Simulation summary

Crystal; System; Functional; Remark; Result
near-interface trivalent silicon (two Si back bonds, one O back bond), Al2O3/SiO2 bilayer on Si(001); depth 0.6 Å in the Si, upper (001) face against SiO2, interface 1; HSE06; one site in one model; "net spin moment (charge state 0) 1 μB; length of the Si atom's shortest bond, to O (charge state 0) 1.639 Å; intrinsic atomic orbital (IAO) charge of the Si atom (charge state 0) 0.53 e; largest Hirshfeld spin of one atom, on Si (charge state 0) 0.57 μB"
defect complex V_O + 2 H near the heterointerface of a monoclinic HfO2(001) film on amorphous SiO2; 1.5 Å inside the m-HfO2 layer, measured from interface 1; HSE06; one site in one model; net spin moment (charge state +2) 0.00 μB
O vacancy with added NH near the interface of amorphous Al2O3 on amorphous InGa3Zn2O8; at a depth of 0.3 Å in amorphous InGa3Zn2O8 from interface 1; HSE06; "one site in one model; the passivant doesn't stay bonded at the defect"; "net spin moment (charge state +1) 1 μB; largest Hirshfeld spin of one atom, on N (charge state +1) 0.77 μB"
H_i near the pseudomorphic Si0.5Ge0.5/Si(001) interface; 4.2-Å depth in Si0.5Ge0.5 relative to interface 1, 2 Si first neighbours at q = +1 versus 1 at q = -1; HSE06; one site in one model; "net spin moment (charge state +1) 0.00 μB; length of the H atom's shortest bond, to Si (charge state +1) 1.595 Å; intrinsic atomic orbital (IAO) charge of the H atom (charge state +1) -0.14 e"